| Formula | Space group | Case | Method | Remark | Result |
|---|---|---|---|---|---|
| amorphous oxide of In and Ga in the atomic ratio 3:1 | - | Ga atom (bonded to 4 O at 1.82 to 1.86 Å) (the higher in coupling of 2 such), quenched structure 4, no defects | r2SCAN meta-GGA | such values missed their lab check; a learned potential made the glass | gallium-71 quadrupolar coupling C_Q 14.0 MHz; quadrupolar asymmetry 0.84 |
| bare TiN(100) surface | - | MoCl5 adsorbed on a full inhibitor layer of hexanethiol (bound by HexSH → C6H13S* + ½ H2; 5.6 per nm²), 1.78 nm² supercell, gas pressure 10 Pa | transition-state theory on rev-vdW-DF2//r2SCAN+rVV10 | not checked against measurements; the adsorbed precursor is ionized, so this holds only at about one per cell; with estimated vibrations | base-10 logarithm of the equilibrium fractional coverage of the intact adsorbate at 400 °C, without reactions -8.7 |
| a-InGaZnO (In:Ga:Zn = 1:3:2) | - | O atom (bonded to 3 Ga; 3.29 Å from the defect) at an O vacancy holding one H (charge -1; as H on metal; the missing O was bonded to 1 In, 1 Ga and 2 Zn; nearest metals Zn at 1.4 Å, Ga at 1.6 Å, Zn at 2.3 Å, In at 2.4 Å and Ga at 3.4 Å) | HSE06 on r2SCAN geometries | such values missed their lab check; a learned potential made the glass; it may ionize in a larger cell; metals trap two of the electrons, and in HSE06 such forms are almost never as stable as charge +1; the sign means little, as η is near 1 | ¹⁷O quadrupole coupling constant (C_Q) 4.91 MHz |
| gas-phase dissociation V(O)Me2⁻ → VMe2 + O⁻ | - | - | ωB97M-V//ωB97X-D3(BJ) | not checked against measurements; unsure, as CCSD(T) disagrees | dissociation energy at 0 K 6.42 eV |
| V–Pt pair (neutral atoms, isolated) | - | lowest-lying state found, measured from the free-atom dissociation limit | scalar-relativistic Hartree-Fock | not checked against measurements; lacks spin-orbit coupling, which matters here | interaction energy ΔE_int at 1 Å 147.6 eV; interaction energy ΔE_int at 1.1 Å 91.44 eV; interaction energy ΔE_int at 1.2 Å 57.13 eV; interaction energy ΔE_int at 1.3 Å 35.45 eV; interaction energy ΔE_int at 1.4 Å 22.13 eV; interaction energy ΔE_int at 1.5 Å 13.93 eV |
| beta-Si3N4 | P63/m | Si on N's site, on the N site with 3 Si neighbours at a mean 1.73 Å, net spin 0 μB at charge +1 and 1 μB at charge 0 | HSE06 hybrid DFT | one charge is never the lowest (negative U) | (0/+1) thermodynamic transition level above the valence band edge 3.67 eV; (0/+1) thermodynamic transition level below the conduction band edge 2.10 eV |
| reaction AlBr3(C2H4)(g) + e⁻ → AlBr2(C2H4)(g) + Br⁻(g) | - | - | PBE0-D3(BJ)//ωB97X-D3(BJ) | not checked against measurements | thermodynamic energy threshold E_thr at 0 K 0.28 eV |
| H–Ge(100)(2×1) with one Ge–H bond per dimer atom | - | band of the symmetric C-H stretch of CH3 bonded to C (3 modes per cell) at the reacting site after the step Ge-H* + Hf(NEtMe)4 → Ge-Hf(NEtMe)3* + HNEtMe, 1.3 nm² per periodic cell | DFT (PBEsol) | the product may have lower forms | harmonic band position averaged over modes with intensities as weights 2950 1/cm |
| bond scission in adsorbed SiHCl3 yielding SiCl3* + H* on the Si/Ti-terminated (131) plane of the C54 polymorph of TiSi2 (Miller indices for a < b < c) | - | - | optB88-vdW//rev-vdW-DF2 | the same calculation in rev-vdW-DF2 missed its lab check; further bonds break past the saddle | forward barrier Ea,fwd, referenced to the adsorbed reactant 0.17 eV; transition-state energy relative to the gas-phase reactant -0.86 eV |
| gas-phase reaction SiH3Br → SiH2 + HBr | - | - | ωB97M-V//PBE0-D3(BJ) | not checked against measurements | molar reaction enthalpy at 298 K 306.2 kJ/mol |
| Ge–Si bond oxidation in Ge(SiH3)(OH)2-SiH3 (SiGe cluster model) by aqueous H2O2 | - | no further explicit waters, etchant at 1 mol/L, one-step oxidation | ωB97M-V/SMD//B3LYP-D4 | this method missed its lab check; B3LYP-D4 and ωB97M-V disagree, so the saddle may be misplaced; a lower path may exist; probably too high, as this functional overestimates saddles with a long O-O bond; ωB97M-V's barriers for Ge and SiGe are far above those from measured etch rates | ΔG‡ at 25 °C (maximum rise in G from the reactants or any prior minimum) 159.2 kJ/mol; log10 of the reaction rate per bond in 1/s from the Eyring equation at 25 °C with 1 M etchant -15.1; log_10 of the per-bond second-order Eyring rate constant (M⁻¹ s⁻¹) at 25 °C in the dilute limit -15.1 |
| Wulff shape of tetragonal (P42/nmc) HfO2 | - | indexed on the primitive cell, with water at a chemical potential of -1.0 eV from a free molecule's energy at 0 K, built from the faces (001), (100), (101), (110), (112) | r2SCAN+rVV10 | not checked against measurements | area share of the (101) faces 38 %; area share of the (001) faces 3 %; area share of the (110) faces 31 %; area share of the (100) faces 7 %; area share of the (112) faces 22 % |
| CO2 adsorbate on Al-terminated γ-TiAl (110) | - | - | detailed balance with unit sticking on optB88-vdW//rev-vdW-DF2 | the same calculation in rev-vdW-DF2 missed its lab check on binding energies | log10 of the thermal desorption rate constant k_des in s⁻¹ at 200 °C 3.0; log10 of the thermal desorption rate constant k_des in s⁻¹ at 300 °C 5.3; log10 of the thermal desorption rate constant k_des in s⁻¹ at 400 °C 6.9 |
| C interstitial in an electrode/dielectric/electrode stack of (001)-oriented monoclinic HfO2 between Ti3AlC(001) | - | site: outer electrode plane at interface 1, sheet concentration: 7.5×10¹³/cm² | r2SCAN meta-GGA | one site in one model | nearest-neighbour distance of the C atom (C–Al) 2.04 Å; carbon Bader charge -2.57 e |
| B2(ads) → 2 B(ads) on Rh(111) | - | - | harmonic transition-state theory on RPBE//rev-vdW-DF2 | - | base-10 logarithm of the forward reaction rate constant in s⁻¹ at 200 °C 6.5; base-10 logarithm of the forward reaction rate constant in s⁻¹ at 300 °C 7.6; base-10 logarithm of the forward reaction rate constant in s⁻¹ at 400 °C 8.4; log10 of the reverse reaction rate per site in s⁻¹ at unit coverages and 300 °C 7.8 |
| Si antisite (Co site, 4.3 Å below the surface) in Co/Si-terminated CoSi(100) | - | - | r2SCAN+rVV10 on rescaled rev-vdW-DF2 geometries | the same calculation in rev-vdW-DF2 missed its lab check on pure metals; the slab may have a lower magnetic state; the clean slab may be magnetic | Si-on-Co substitutional formation energy E_form with chemical potentials from the elemental solids (Co ferromagnetic) 2.59 eV |